Simulation summary

crystal & space group & theory & remark & result \\
\hline
Ba6PSe2Cl3 & C2/m & r²SCAN+rVV10 & - & imaginary dielectric function ε$_{2}$ (interband only) at 0.5 eV 0.31; imaginary dielectric function ε$_{2}$ (interband only) at 0.75 eV 0.24; imaginary dielectric function ε$_{2}$ (interband only) at 1 eV 0.23; imaginary dielectric function ε$_{2}$ (interband only) at 1.25 eV 0.20; imaginary dielectric function ε$_{2}$ (interband only) at 1.5 eV 0.17; imaginary dielectric function ε$_{2}$ (interband only) at 2 eV 0.16 \\
Y$_{3}$Co$_{4}$B$_{4}$C$_{3}$ & I4/mmm, tetragonal & DFT (r2SCAN) & - & absorptive part ε$_{2}$ of the interband dielectric function averaged from 800 to 2500 nm 29 \\
intermetallic Zn$_{6}$Al & P4/nbm, tetragonal & DFT (r2SCAN) & - & imaginary dielectric function ε$_{2}$ (interband only) at 0.5 eV 133; imaginary dielectric function ε$_{2}$ (interband only) at 0.75 eV 95; imaginary dielectric function ε$_{2}$ (interband only) at 1 eV 114; imaginary dielectric function ε$_{2}$ (interband only) at 1.25 eV 84; imaginary dielectric function ε$_{2}$ (interband only) at 1.5 eV 50; imaginary dielectric function ε$_{2}$ (interband only) at 2 eV 23 \\
intermetallic Y$_{5}$AgZn$_{4}$ & P4/mmm, tetragonal & DFT (r2SCAN) & metallic, and in good metals electrons carry most of the heat & B/G 1.88; longitudinal acoustic velocity 4.39 km s⁻¹; v$_{t}$ 2.45 km s⁻¹; average sound speed v$_{avg}$ 2.73 km s⁻¹; Debye temperature T$_{D}$ 286 K; lower limit of lattice thermal conductivity 0.64 W m⁻¹ K⁻¹ \\